Fe 2p core-level photoemission in monoclinic BaFe2S3 (Pm) (reference: LaFePO, in space group 129) was studied in DFT (r2SCAN), where its binding energy relative to the valence band maximum equals 707.58 eV, its binding energy shift ΔEB equals 0.78 eV, its initial-state shift equals 0.24 eV and its final-state relaxation component of ΔBE equals 0.54 eV. Within r²SCAN + spin-orbit coupling, hole transport in cubic GeF3 (Fm-3m) is found to have a Seebeck coefficient S at room temperature and doping concentration 1e+18 cm⁻³ of 717 μV K⁻¹, a Seebeck coefficient S at room temperature and doping concentration 1e+19 cm⁻³ of 518 μV K⁻¹, a Seebeck coefficient S at room temperature and doping concentration 1e+20 cm⁻³ of 320 μV K⁻¹ and a Seebeck coefficient S at room temperature and doping concentration 1e+21 cm⁻³ of 121 μV K⁻¹. cubic Mg8Rh4B (Fd-3m) was studied in DFT (r2SCAN), where its mean linear thermal expansivity at 100 K equals 6.1 ×10⁻⁶ K⁻¹, its mean linear thermal expansivity at 200 K equals 9.8 ×10⁻⁶ K⁻¹, its mean linear thermal expansivity at room temperature equals 11.0 ×10⁻⁶ K⁻¹, its mean linear thermal expansivity at 400 K equals 11.6 ×10⁻⁶ K⁻¹, its mean linear thermal expansivity at 500 K equals 11.9 ×10⁻⁶ K⁻¹ and its mean linear thermal expansivity at 700 K equals 12.1 ×10⁻⁶ K⁻¹. rhombohedral Sr2RhRuO6 (R-3) was studied in hybrid DFT (HSE06), where its electronic contribution to the dielectric constant equals 8.37, its refractive index n equals 2.89, its birefringence Δn equals 0.044, its below-gap reflectance equals 0.237 and its electronic part of the polarisability (αel) equals 20.6 Å³ per formula unit. monoclinic ScSnF7 (P2_1) was studied in DFT (r2SCAN), where its longitudinal e_max equals 0.37 C/m2 and its highest transverse thin-film piezoelectric coefficient e31,f equals 0.40 C/m2. Within r²SCAN+rVV10 and PBEsol+U, orthorhombic Ba2MnTeSe2 (Pnma) is found to have a static dielectric constant of 12.0. Within HSE06 + spin-orbit coupling, monoclinic Ba2Bi2S5 (C2/m) is found to have an intrinsic conductivity per unit relaxation time (σ/τ) at T = 600 K of 3.9e-05 ×10¹⁸ per Ω m s and an intrinsic conductivity per unit relaxation time (σ/τ) at T = 900 K of 0.0048 ×10¹⁸ per Ω m s. monoclinic SmEr3S6 (P2_1/m) was studied in DFT (r2SCAN), where its Sm rms displacement from equilibrium along a, ⟨u_a²⟩^(1/2), at 298 K equals 0.082 Å, its rms displacement of Sm along the b axis at 298 K equals 0.077 Å, its √⟨u_c²⟩ of Sm at 298 K equals 0.085 Å, its Er rms displacement from equilibrium along a, ⟨u_a²⟩^(1/2), at 298 K equals 0.088 Å, its rms displacement of Er along the b axis at 298 K equals 0.081 Å and its √⟨u_c²⟩ of Er at 298 K equals 0.083 Å. Within DFT (r2SCAN), Na2Zn(SO4)2·4H2O (P21/c) is found to have a root-mean-square displacement of Na along one axis at 0 K of 0.069 Å, a root-mean-square displacement of Zn along one axis at 0 K of 0.047 Å, a root-mean-square displacement of H along one axis at 0 K of 0.137 Å, a root-mean-square displacement of S along one axis at 0 K of 0.046 Å and a root-mean-square displacement of O along one axis at 0 K of 0.068 Å. Within r²SCAN+rVV10, trigonal Sr3Te2Se (P-3m1) (at a temperature of 300 K) is found to have a lattice heat conductivity of 6.6 W/(m K), an isotopically pure lattice thermal conductivity of 6.8 W/(m K), a κL at 100 nm grain size of 4.7 W/(m K), a lattice thermal diffusivity αL of 5.6 mm²/s, an isochoric volumetric heat capacity of 1.17 MJ/(m³ K) and a heat-capacity-weighted anharmonic linewidth (% of frequency) of 0.85. Within DFT (r2SCAN), monoclinic Mg7Al22O40 (Cm) is found to have a Fröhlich coupling constant α for electrons of 2.33, an Eb (electron polaron) of 237 meV, an electron polaron mass of 1.2 m₀, a Fröhlich coupling constant α for holes of 7.23 and an average LO phonon energy of 98 meV. Within HSE06 + spin-orbit coupling, hole transport in orthorhombic Sr2ZnSbP (Cmc2_1) is found to have a Seebeck coefficient S at T = 600 K and doping concentration 1e+18 cm⁻³ of 432 μV K⁻¹, a Seebeck coefficient S at T = 600 K and doping concentration 1e+19 cm⁻³ of 244 μV K⁻¹ and a Seebeck coefficient S at T = 600 K and doping concentration 1e+20 cm⁻³ of 93 μV K⁻¹.